{"formula": "IrSnTe4", "sg": "C2", "xc": "HISS", "calculated band gap [eV]": 0.00}
{"formula": "Y2ScAlO6", "sg": "R-3", "case": "+0.8% uniaxial strain along [0001]", "xc": "GGA-PBEsol", "volume [Å³ per atom]": 11.3}
{"formula": "Sr3TiGeO7", "sg": "I4mm", "xc": "rigid-ion Morse (force field)", "lowest optical phonon at the zone centre (negative if imaginary) [cm⁻¹]": 90.35}
{"formula": "La3Y2LuO9", "sg": "P3m1", "xc": "BEEF-vdW", "mean electron effective mass [electron masses]": 2.57}
{"formula": "Co3Cu", "sg": "P-6m2", "case": "+1.6% biaxial strain in the (0001) plane", "xc": "WC", "density of states within about 0.2 eV of the Fermi level [states/eV per atom]": 0.989, "mean Fermi velocity [10⁵ m/s]": 2.732, "spin polarisation near the Fermi level [%]": -63.73, "largest spin moment on one atom [μB]": 1.626}
{"formula": "TaCo6Ti5", "sg": "Cmmm", "case": "at 10 GPa", "xc": "GGA-PBEsol", "volume [Å³ per atom]": 12.3}
{"formula": "K2MgCoH6", "sg": "P-3m1", "xc": "r2SCAN+rVV10", "remark": "doubtful: it includes the strain energy of another functional's geometry", "formation energy [eV per atom]": -0.28}
{"formula": "AlB4N3P2", "sg": "R3m", "xc": "PET-MAD-S 1.6 (machine-learned potential)", "formation energy [eV per atom]": -0.62}
{"formula": "TlLaIn2Cl6", "sg": "R3", "xc": "AM05", "calculated smallest direct gap [eV]": 3.356}
{"formula": "Mg5Zr4", "sg": "I4/mmm", "xc": "MACE-MPA-0 (machine-learned potential)", "volume [Å³ per atom]": 22.7}
{"formula": "Cu2SrSnSe4", "sg": "I-42m", "case": "at 6 GPa", "xc": "mBJ", "calculated band gap [eV]": 0.26}
{"formula": "MgNi2O3", "sg": "Immm", "xc": "GGA-PBEsol", "net magnetic moment [μB per atom]": 0.62}
{"formula": "KBrF2", "sg": "R-3m", "xc": "GGA-PBEsol", "elastic constant C44 [GPa]": -1.83}
{"formula": "HfZrV2Se8", "sg": "P2/m", "case": "at 1 GPa", "xc": "r2SCAN+D3(BJ)", "net magnetic moment [μB per atom]": 0.19}
{"formula": "Li2ZnGeTe4", "sg": "I-42m", "xc": "HSE", "calculated band gap [eV]": 1.27}
{"formula": "Fe6PtPdAg2", "sg": "P4mm", "xc": "EAM (force field)", "remark": "doubtful: it relaxed to a cell whose proportions differ from the given one's by over 8%; without LO-TO splitting", "highest zone-center phonon frequency [cm⁻¹]": 275}
{"formula": "Ag2CdZn3Ga2S8", "sg": "P1", "case": "+1.5% uniaxial strain along [010]", "xc": "GLLB-SC", "calculated band gap [eV]": 2.84}
{"formula": "ZrRuCoGa", "sg": "P4/nmm", "xc": "OFR2", "density of states within about 0.4 eV of the Fermi level [states/eV per atom]": 0.460, "spin polarisation near the Fermi level [%]": 3.16}
{"formula": "CrFe2Ru", "sg": "I4/mmm", "xc": "GGA-PBEsol", "remark": "doubtful", "lowest optical phonon at the zone centre (negative if imaginary) [cm⁻¹]": 171.9}
{"formula": "Ti2Co3Al3", "sg": "P4mm", "xc": "EAM (force field)", "remark": "without LO-TO splitting", "highest zone-center phonon frequency [cm⁻¹]": 320}
{"formula": "NiOF3", "sg": "C2/m", "case": "-1.6% uniaxial strain along [010]", "xc": "HSE", "largest spin moment on one atom [μB]": 2.158}
{"formula": "Ba3Bi2N7", "sg": "I4/mmm", "xc": "r²SCAN", "density [g/cm³]": 7.131, "mean distance to the nearest neighbour [Å]": 2.335, "lattice constant a [Å]": 4.398, "lattice constant c [Å]": 22.34, "mean distance from the N site to its first shell of neighbours [Å]": 2.193}
{"formula": "Cu3GeO4", "sg": "I-42m", "xc": "HSE", "net magnetic moment [μB per atom]": 0.12}
{"formula": "Mg2CuInSe4", "sg": "P1", "case": "P1 order with 50% unlike pairs", "xc": "r²SCAN", "formation energy [eV per atom]": -0.98}
{"formula": "Mo2WPt6Cu3", "sg": "Cmmm", "case": "+2% biaxial strain in the (001) plane", "xc": "GGA-PBEsol", "volume [Å³ per atom]": 14.3}
{"formula": "Sr2Li2TiSe5", "sg": "C2/m", "xc": "SevenNet-l3i5 (machine-learned potential)", "volume [Å³ per atom]": 24.3}
{"formula": "TaMoS2Se2", "sg": "R3m", "xc": "r2SCAN+D3(BJ)", "formation energy [eV per atom]": -0.98}
{"formula": "Cu2HgSnSSe3", "sg": "Cm", "case": "-0.5% uniaxial strain along [001]", "xc": "r²SCAN", "lattice constant a [Å]": 8.196, "lattice constant b [Å]": 8.224, "lattice constant c [Å]": 6.945, "density [g/cm³]": 6.241, "mean distance to the nearest neighbour [Å]": 2.398, "shortest distance from Sn to its first shell of neighbours [Å]": 2.467}
{"formula": "TiAl2", "sg": "I41/amd", "case": "-2.4% biaxial strain in the (100) plane", "xc": "HSE", "density of states within about 0.4 eV of the Fermi level [states/eV per atom]": 0.298}
{"formula": "Ti2Rh", "sg": "I4/mmm", "case": "+3% uniaxial strain along [001]", "xc": "MS-PBEl", "density of states within about 0.2 eV of the Fermi level [states/eV per atom]": 0.446, "mean Fermi velocity [10⁵ m/s]": 4.293, "energy relative to the unstrained cell [meV/atom]": 6.626, "uniaxial stress, positive in tension [GPa]": 4.441}
{"formula": "Sn2Te3", "sg": "R-3m", "xc": "TM", "density of states within about 0.2 eV of the Fermi level [states/eV per atom]": 0.519}
{"formula": "YSc3In2N6", "sg": "Amm2", "case": "-1.2% biaxial strain in the (001) plane", "xc": "vdW-DF-cx", "calculated band gap [eV]": 0.78}